Computed values

ZnNiPdF6 (space group P-31c), (10-10) surface, ending in half a plane of Pd2F4 over ZnNiF4, from the bulk band edges by HSE06 hybrid DFT => electron affinity 5.0 eV
Rb₃MnH₅ (space group I4/mcm), (110)-oriented surface, top layer Rb₂H₂, then Rb, from the bulk band edges by HSE06 hybrid DFT => electron affinity 0.7 eV
Ag2B2Se3S (space group C2), (001) surface, ending in half a plane of S over B, from the bulk band edges by HSE06 hybrid DFT => electron affinity 3.6 eV
ErPS (space group Pnma), (100)-oriented surface, top layer P, then ErS, from the bulk band edges by r2SCAN meta-GGA (remark: 4f levels left out) => electron affinity 4.1 eV
ternary skutterudite Rh2Ge3Se3 (space group R-3), (11-20) surface, ending in Ge2Se2 over Rh4Ge2Se2, from the bulk band edges by HSE06 hybrid DFT => electron affinity 3.9 eV
Sr₂H₃I (space group P3̄m1), (101̄1)-oriented surface, top layer a half-occupied layer of H, then H and Sr₂I, from the bulk band edges by r2SCAN meta-GGA => electron affinity 1.4 eV
Ca₂O(SO₄) (space group C2/m), (100)-oriented surface, top layer O, then 2 O, S, O, Ca and Ca, from the bulk band edges by r2SCAN meta-GGA => electron affinity 3.2 eV
ZrVO₄ (space group C2/m), (001)-oriented surface, top layer O, then O and ZrV, from the bulk band edges by r²SCAN+U => electron affinity 4.9 eV